First-principles data

[r²SCAN on r²SCAN+rVV10 geometries] a free-standing (-111) film of 6 cation layers cut from monoclinic (P21/c) Hf0.5Zr0.5O2, Hf and Zr in alternate planes, bare, doped with 1 Zn for Hf and 1 O vacancy per 44 Å² cell, dopants in the outermost cation layer (remark: not checked against measurements): doping energy with wurtzite ZnO as Zn reservoir and monoclinic HfO2 as product phase = 0.361 eV per Zn, change in E_vac(dopant side) − E_vac(far side) due to doping = 0.11 eV